DFT results

rev-vdW-DF2//r2SCAN+rVV10 gives the etch step (*O)SiCl3 + Cl2(g) → *OCl + SiCl4(g) (Cl2 breaking the last Si-O back bond; once the site has reacted with 2 HCl) on α-cristobalite SiO2(101) with 4.9 single silanols per nm² (1.63 nm² cell) (remark: r2SCAN+rVV10 missed its lab check on barriers; a lower path may exist) an activation barrier relative to the adsorbed reactants of 2.48 eV, a TS energy relative to isolated reactants of 2.20 eV, a reverse activation energy relative to the adsorbed products of 1.18 eV and an overall energy barrier (largest increase from any state to a subsequent one, including desorption) of 2.48 eV.